Calculated properties

crystal	space group	case	method	minimum Fe–As interatomic distance in charge state 0 [angstrom]	displacement of Fe from the lattice site in charge state 0 [angstrom]	minimum Fe–As interatomic distance in charge state -1 [angstrom]	displacement of Fe from the lattice site in charge state -1 [angstrom]
cubic Al$_3$InAs$_4$	P-43m, #215	Fe atom occupying an Al lattice site, alloy with ordered site occupancies	HSE06	2.46	0.00	2.49	0.00